First-principles data

crystal; space group; case; functional; remark; result
PbZnSSe; R3m, No. 160; -; GGA-PBE; doubtful: it includes the strain energy of another functional's geometry; E_form -0.4 eV per atom
Li₃NiIrO₅; P1̄, No. 2; -; r²SCAN; -; largest local magnetic moment (spin contribution) 1.550 μ_B
HfMoN₂; Pnnm, No. 58; +1% uniaxial strain along [010]; GGA-PBEsol; -; "density of states within about 0.2 eV of the Fermi energy 0.404 states/eV per atom; energy relative to the unstrained structure 1.955 meV/atom; uniaxial stress (tension positive) 6.320 GPa"
Sr₂NiWO₆; I4/m, No. 87; -; PBE+U; -; E_form -2.6 eV per atom